At the PBEsol on r2SCAN geometries level, solute Pt atoms in hexagonal Pd₂Si [No. 189] (chemical potentials bounded by the elemental phases or spontaneous vacancy formation, competing compounds not considered) (remark: the same calculation in r2SCAN missed its lab check) shows an equilibrium activation energy of diffusion by Pd vacancies, from its most stable site (Pd-rich) of 2.92 eV and an equilibrium activation energy of diffusion by Pd vacancies, from its most stable site (Si-rich) of 1.77 eV.